H2P2ZrO6 (P-3): theory against experiment

Lattice constant a: lab: 5.418 Å (α, powder diffraction) | calculated: r²SCAN+D3(BJ) 5.428 Å